Computed values

compound; symmetry; theory; result
CaGeTe₂; #6; HSE06 hybrid DFT; calculated band gap Eg 1.34 eV
TaCu₃; #225; r2SCAN meta-GGA; "G 54 GPa; Young's modulus of elasticity 149 GPa"
BaCoN; Pnma; r2SCAN meta-GGA; "maximal altermagnetic spin-splitting energy 0.04 eV; mean altermagnetic band splitting 0.004 eV; energy of the lowest non-altermagnetic order relative to the lowest altermagnetic order 1.6 meV per magnetic atom"
Sc₄TiNi₅; #123; r2SCAN meta-GGA; bulk elastic modulus 125 GPa
NaCo₄B₄; #86; r2SCAN meta-GGA; average volume per atom 9.7 Å^3/atom
β-Na₂CuP₂O₇; -; r²SCAN+U; "largest atomic magnetic moment 0.73 Bohr magnetons; net magnetization 0.00 T; energy gain of the FM state over the most stable alternative spin configuration -2 meV per magnetic atom"
orthorhombic CaNbO₃; -; DFT (PBEsol); bulk elastic modulus 176 GPa
B1 calcium polonide; -; r²SCAN+rVV10; magnetic moment 0.00 μB per atom
(1 1 1) Hf₃ZnO surface; #221; r2SCAN meta-GGA; surface energy γ 1.40 J m⁻²
La₂Mn₂O₃Se₂; #139; r2SCAN meta-GGA; average volume per atom 18.0 Å^3/atom
AgCdInS₃; #8; HSE06 hybrid DFT; calculated band gap Eg 1.26 eV
CaMgAg; #62; r2SCAN meta-GGA; "G 16.8 GPa; Young's modulus of elasticity 44.4 GPa"
InTeS; #14; r²SCAN+rVV10; "theoretical density 5.50 g/cm³; decomposition energy ΔEd (compound minus competing phases) 58 meV per atom; atomization energy per atom 3.24 eV per atom"
(11-22) Hf₅AgSn₃ surface; #193; r2SCAN meta-GGA; surface energy γ 1.53 J m⁻²
CaAu₂Cd₅; #71; r2SCAN meta-GGA; "theoretical density 9.25 g/cm³; decomposition energy ΔEd (compound minus competing phases) 9 meV per atom; atomization energy per atom 2.13 eV per atom; DOS at the Fermi level 0.38 per eV per atom"
SrSi₂B₂O₈; #62; diffusion Monte Carlo on cohesion (with LDA's fixed nodes, against r²SCAN); cohesive energy correction ΔE_coh from diffusion quantum Monte Carlo -0.03 eV per atom